| compound | symmetry | system | measured | theory | remark | result |
|---|---|---|---|---|---|---|
| Sr19In2Sn19O40 | #5 | - | - | HSE06+D3 | - | computed energy gap 0.66 eV |
| Ni2RuIn6Te | #42 | - | - | r²SCAN | - | volume 20.1 A^3/atom |
| InGaSe3 | P31c | (0001) surface | - | r2SCAN+rVV10 | may be polar | surface energy per unit area 0.16 J/m² |
| BaB2O4 | #60 | - | - | r²SCAN | - | total magnetic moment per atom 0.00 Bohr magnetons per atom |
| SrHfN2 | P63/mmc | - | - | r²SCAN | - | total magnetic moment per atom 0.00 Bohr magnetons per atom |
| LiTa2B6 | P6/mmm | - | - | r²SCAN | - | computed energy gap 0.00 eV |
| Zr3Cd2B4 | P-3m1 | face: (0 0 1) | - | r2SCAN+rVV10 | - | proportion of the equilibrium crystal habit covered by {0001} faces 40 % |
| B9C2N9 | #8 | scheme: MBD, parts: layers | - | HSE06+MBD (on r2SCAN+rVV10's structures) | - | MBD-corrected HSE06 exfoliation energy E_exf 23.4 meV Å⁻² |
| MgCdBe2S4 | P21 | carriers: electrons | - | HSE06 with spin-orbit coupling where it matters, at 300 K | - | electron density-of-states effective mass (HSE06) 0.35 m_e |
| LaTa3O9 | #62 | (101)-oriented surface | - | r²SCAN | - | surface energy per unit area 1.13 J/m² |
| Rb2Zr6O6N3 | #193 | - | - | r²SCAN | - | volume 14.9 A^3/atom |
| CoNi5 | #187 | - | - | r²SCAN | - | largest local moment 2.02 μB; spontaneous magnetization 1.02 T; absolute value of the spin polarization at E_F 77 %; energy change from FM to the most stable non-FM ordering 16 meV per magnetic atom |
| Rh2ZnAl | Fm-3m | - | - | r²SCAN | - | ΔH_f -0.86 eV per atom |
| CsLiWO4 | #9 | - | - | r²SCAN | - | K_0 25 GPa |
| Hf2GaGe2Te | #63 | (010)-oriented surface | - | r2SCAN+rVV10 | - | surface energy per unit area 0.35 J/m² |
| W3TeS5 | #12 | - | - | an optimally tuned hybrid (PBE-based, with a spin-orbit correction) | - | computed E_g^dir − E_g (optimally tuned hybrid) 0.34 eV |
| Bi2Mg16O19 | #39 | - | - | r2SCAN+U | - | ΔH_f -2.80 eV per atom |
| FrScO2 | #129 | - | - | HSE06 | - | computed energy gap 4.44 eV |
| PbZrO4 | #13 | - | - | r²SCAN | - | modulus of elasticity 162 GPa |
| RbKCuP | Pnma | (101) surface | - | HSE06, as a correction to r2SCAN+rVV10 | - | IP (HSE06) 1.81 eV; HSE06 electron affinity of the most stable surface 0.07 eV |
| alpha-Zn3P2 | - | (100)-oriented surface | - | r²SCAN | - | surface energy per unit area 0.61 J/m² |
| Ba3Pd(PF6)8 | #38 | - | - | HSE06+D3 | - | volume 15.4 A^3/atom |
| Ca4SnSe2S3 | #63 | - | - | r²SCAN | - | volume 24.6 A^3/atom |
| MgFe2O4 | #74 | (110)-oriented surface, on: anion | - | r²SCAN | - | H adsorption energy at an anion site -1.74 eV |
| In2GaN3 | #169 | (11-20)-oriented surface | - | r²SCAN | - | surface energy per unit area 1.53 J/m² |
| CoCu2Ga7 | #128 | - | - | r²SCAN | - | K_0 109 GPa |
| ilmenite-type MgGeO3 | R-3 | - | - | r2SCAN+rVV10, without spin-orbit coupling, over all directions | - | effective mass of electrons 0.37 m_e |
| Sc3InO6 | #206 | (111)-oriented surface, slab: large | - | learned potential, on a structure that it relaxed and DFT didn't | - | ML-potential ΔE_ads(OH) on the ML-relaxed, not DFT-relaxed, structure 1.38 eV |
| Sr2MnTiO6 | #225 | - | - | r2SCAN+rVV10 | - | total magnetic moment per atom 0.00 Bohr magnetons per atom |
| Bi4Al5Ir3O18 | #3 | (001)-oriented surface | - | r²SCAN | - | work function Φ 5.82 eV |
| Nd2O3 | #62 | without spin polarization | Nd2O3 (P-3m1): formation enthalpy -442 kcal/mol (298 K) | r²SCAN | - | ΔH_f -3.56 eV per atom |
| SiOS3 | #1 | - | - | HSE06 | - | computed smallest valence-to-conduction band separation at the same k-point 4.00 eV |